Formula	Functional	Density [g/cc]	Energy relative to the most stable decomposition products [meV/atom]	Energy of cohesion [eV per atom]	measured
fluorite NpO$_2$	r²SCAN	11.17	-146	7.04	density = 11.14 g/cm³ (fluorite, crystalline density)